With LDA+SOC, we obtain for MgSn₂Br₆ [P3̄1m] a harmonic average of the effective mass of holes over crystal directions of 0.491 mₑ. Calculations on lanthanum scandium oxide (LaScO₃) [P2₁/m] with PBEsol (remark: doubtful) yield a harmonic average of the effective mass of holes over crystal directions of 2.280 mₑ.